Simulation summary

| crystal | symmetry | system | theory | remark | result |
|---|---|---|---|---|---|
| SnGeSi2O8 | Pm | - | GGA-PBEsol | - | hole effective mass mh* harmonically averaged over directions 1.371 mₑ |
| palmierite-type strontium orthovanadate | - | +1.5% strain along the [11̄00] axis, no transverse cell relaxation | GGA-PBEsol | doubtful | electron effective mass m* 1.99 mₑ |